According to rev-vdW-DF2, Hf2GaSb3 in P-4m2 has a ρ of 9.91 g/cc, an energy relative to competing phases of -28 meV atom⁻¹ and a density of states at the Fermi level of 0.39 per eV per atom. According to r2SCAN, Sr5Ag2O8 in I4/mmm has a ρ of 5.78 g/cc, an energy relative to competing phases of -12 meV atom⁻¹ and a cohesive energy per atom of 4.62 eV/atom.